Computed values

ZnSr2N2 (#139) / r2SCAN meta-GGA / calculated least direct gap 1.13 eV
Zr2GaScNaN5 (#160) / HSE06 hybrid DFT / calculated least direct gap 2.54 eV / calculated band gap with spin-orbit coupling 1.99 eV
Zn3SnSe5 (C2221) / r²SCAN+rVV10 / calculated least direct gap 1.37 eV
KLaSi (Pnma) / r2SCAN meta-GGA / calculated least direct gap 0.77 eV
Na2MgS2 (Ibam) / HSE06 hybrid DFT / calculated least direct gap 3.77 eV / density 1.98 g/cm³ / energy above competing phases 25 meV/atom
arsenic tritelluride (As2Te3) (#173) / HSE06 hybrid DFT / calculated least direct gap 1.31 eV; vs observed: As2Te3 (C2/m): band gap 1.0 eV (298 K)
GdY3RuI5 (P1) / HSE06 hybrid DFT / calculated least direct gap 0.53 eV
Mn2SiTe4 (#49) / HSE06 hybrid DFT / calculated least direct gap 1.73 eV / calculated band gap with spin-orbit coupling 1.40 eV
WNbZrN5 (#14) / r2SCAN meta-GGA / calculated least direct gap 1.67 eV
Sc2SrS4 (#11) / r2SCAN meta-GGA / calculated least direct gap 1.97 eV
In2CuNaTe4 (#82) / HSE06 hybrid DFT / calculated least direct gap 1.32 eV / calculated band gap with spin-orbit coupling 1.07 eV
CaZnS2 (P3m1) / HSE06 hybrid DFT / calculated least direct gap 2.86 eV